DFT results

Zr2CuN (space group Cmcm, no. 63) by r²SCAN => volume-normalized absorption cross section of a small nanosphere in water (400–700 nm) 18 μm²/μm³, volume-normalized absorption cross section of a small nanosphere in water (700–1350 nm) 4.6 μm²/μm³